According to HSE06+D3(BJ), substitutional Ge on the As site (GeAs) in AsSBr (P2_1/m) (substitution level 1/8) (remark: doubtful: a missing or small moment may come from starting with too little spin, or none) has a theoretical largest energy gap near the Fermi level of 1.403 eV and a theoretical gap between the highest occupied and lowest unoccupied levels of 0.000 eV. Experimentally, undoped AsSBr (phase not stated) has an optical gap of 2.67 eV (absorption edge).

At the HSE06 level, substitutional Bi on the Te site (BiTe) (site 6 of 7) in ordered W0.5Mo0.5S0.25Te1.75 (P1) (substitution level 1/14) (remark: doubtful) shows a theoretical largest energy gap near the Fermi level of 0.733 eV, a net μ_spin per cell of 0.000 μ_B and a largest atomic spin magnetic moment of 0.001 μ_B.

At the HISS level, Ge substituting for Si (site 1 of 3) in TiSi6C7 (Imm2) (8.33% Ge) shows a theoretical largest energy gap near the Fermi level of 2.373 eV and a theoretical gap between the highest occupied and lowest unoccupied levels of 2.373 eV.

According to HSE06, Zr2TiNi4Sb4 (I-42m) has a theoretical largest energy gap near the Fermi level of 0.704 eV and a theoretical gap between the highest occupied and lowest unoccupied levels of 0.704 eV.

At the SCAN0 level, Ti substituting for Sc in Sc2In2GaN5 (Immm) (1 in 6) (remark: doubtful) shows a theoretical largest energy gap near the Fermi level of 1.667 eV.

According to DD-RSH-CAM, the neutral Al vacancy (VAl) (site 3 of 4) in ordered Ga0.2Al0.8N (Cm) (cell size N_atoms = 50) (remark: doubtful) has a theoretical largest energy gap near the Fermi level of 2.163 eV.

According to r2SCAN+rVV10+SOC, HgAsP (P3m1) has a theoretical largest energy gap near the Fermi level of 0.465 eV and a theoretical gap between the highest occupied and lowest unoccupied levels of 0.465 eV.

According to DD-PBE0, NaBiZr2O6 (R3) has a theoretical largest energy gap near the Fermi level of 5.002 eV and a theoretical gap between the highest occupied and lowest unoccupied levels of 5.002 eV.

According to HSE06, substitutional Cu on the Re site (CuRe) in ReSTe (F-43m) (x_Cu = 6.25%) has a theoretical largest energy gap near the Fermi level of 0.254 eV and a theoretical gap between the highest occupied and lowest unoccupied levels of 0.000 eV.

At the LDA level, a neutral Tl vacancy (site 2 of 3) in Tl2CN2 (P-1) (30-atom cell) shows a theoretical largest energy gap near the Fermi level of 1.728 eV and a theoretical gap between the highest occupied and lowest unoccupied levels of 0.000 eV.

According to r2SCAN, Mg2VO3 (C2/m) has a theoretical largest energy gap near the Fermi level of 1.581 eV and a theoretical gap between the highest occupied and lowest unoccupied levels of 1.581 eV.

According to DD-RSH-CAM, the neutral Br vacancy (VBr) in Cs2KCrBr6 (Fm-3m) (cell size N_atoms = 30) (remark: doubtful) has a theoretical largest energy gap near the Fermi level of 3.860 eV.